First-principles data

According to r2SCAN meta-GGA, the Hᵢ–La_Al complex in corundum (Al₂O₃) (charge -1, C1 symmetry, local vibrational mode: the highest of 3) has an isotope shift of the harmonic wavenumber (D in place of the defect's H) of -555.6 cm-1 and a harmonic H/D wavenumber ratio (D in place of the defect's H) of 1.393.
According to RPBE at r2SCAN's lattice, the Nᵢ–Cᵢ complex in Si (charge -1, Cs symmetry, local vibrational mode: the 3rd highest of 6) has a harmonic wavenumber (64-site cell, one k-point) of 787 cm-1.
At the ωB97M-V/SMD//B3LYP-D4 with 12 explicit outer waters level, the monoanion [CrO₂F₂(OH)]⁻ in water solution (trigonal bipyramidal, singlet) shows a total intrinsic atomic orbital charge on the outer waters of -0.12 e.
According to HSE06 on r2SCAN geometries, an H atom (of a hydroxyl; nearest O at 0.969 and 2.35 Å; its O has In at 2.12 Å (which has 5 O), In at 2.19 Å (6 O)) at an O vacancy holding two H (charge +2; as one H on metal and a hydroxyl; the missing O was bonded to 2 In and 1 Ga; nearest metals Ga at 1.8 Å, In at 2.3 Å, In at 2.4 Å, Ga at 3.2 Å and In at 3.4 Å) in low-density a-InGaZnO₄ (ρ = 5.24 g/cm³) (remark: such values missed their lab check, which had only other elements; a learned potential made the glass) has a quadrupole coupling C_Q of ²H of 0.292 MHz and a field-gradient asymmetry η of 0.07.
According to r2SCAN+rVV10, tetrakis(dimethylamido)zirconium adsorbed on TiN(111), with a full layer of O in the places of the next N, and H on one O in three (0.93 nm² cell) (remark: not checked against measurements; a lower, reacted state exists) has a molecular adsorption energy (negative if bound) of -0.67 eV.
According to CCSD(T)//PBE0-D3(BJ), the gas-phase reaction TaCl(OH)4 → Ta(OH)4 + Cl has a bond dissociation enthalpy at 298 K of 434.9 kJ/mol.
At the detailed balance with unit sticking on RPBE//rev-vdW-DF2 level, Al(CH3)2I adsorbed on Mo(321) (remark: the same calculation in rev-vdW-DF2 missed its lab check on binding energies; some starts fell apart, so it may be short-lived) shows a log10 of the desorption rate constant in s⁻¹ (200 °C) of 0.7, a log10 of the desorption rate constant in s⁻¹ (300 °C) of 3.8 and a log10 of the desorption rate constant in s⁻¹ (400 °C) of 6.0.
At the r2SCAN meta-GGA level, a stack of amorphous Al2O3 between Pt(111) electrodes (interface 1) (remark: one small model of the interface; the same calculation in HSE06 failed its lab check on electron barriers) shows a hole barrier from the Fermi level to the oxide's VBM of 1.71 eV.